At the rVV10 level, Mg4Zn3Ga (space group P4/mmm) shows a density of states within about 0.2 eV of the Fermi level of 0.325 states/eV per atom.